Calculated properties

(010) Au3Bi2Mg8 surface (Cmmm), d_slab = 7.3 Å | DFT (PBEsol) | calculated bandgap energy 0.0 eV
(100) BaMgS2 surface (Pnma), d_slab = 3.6 Å | HISS+SOC | calculated bandgap energy 3.6 eV
(010) Ni3Si4 surface (C2/m), d_slab = 5.4 Å | AM05 | calculated bandgap energy 0.0 eV
Mn2GeSe4 (I-42m), (101) surface, 15.2 Å film | DFT-LDA (remark: not the ground state; doubtful: the gap is so narrow that the bands may be crossed or inverted) | calculated bandgap energy 0.0 eV